First-principles data

GGA-PBEsol predicts that Co4Pd3Pt2Ni4 (Cm, monoclinic) has a mean distance from Pt to its 12 nearest neighbours of 2.640 Å and a mean distance from Pd to its 12 nearest neighbours of 2.613 Å.
r²SCAN predicts that Pd2Pt6Si (Immm, orthorhombic) has a mean distance from Pt to its 12 nearest neighbours of 2.763 Å.
GGA-PBEsol gives Fe3CoPtNi5 (Pm, monoclinic) a mean distance from Pt to its 12 nearest neighbours of 2.559 Å and a mean distance from Co to its 12 nearest neighbours of 2.505 Å.
r²SCAN gives Ru5Ni2Pt (Cm) a mean distance from Pt to its 12 nearest neighbours of 2.657 Å and a mean distance from Ni to its 12 nearest neighbours of 2.642 Å.
r²SCAN predicts that AgPt3AlGa (Pmc21, orthorhombic) has a mean distance from Pt to its 12 nearest neighbours of 2.808 Å.
r²SCAN gives Ni3PtPd3Al (C2/c) a mean distance from Pt to its 12 nearest neighbours of 2.661 Å and a mean distance from Ni to its 12 nearest neighbours of 2.656 Å.
r²SCAN predicts that Ru2Cu7PtAl4 (Amm2, orthorhombic) has a mean distance from Pt to its 12 nearest neighbours of 2.685 Å.
r²SCAN gives Ni7PtCu (Fmm2, orthorhombic) a mean distance from Pt to its 12 nearest neighbours of 2.555 Å.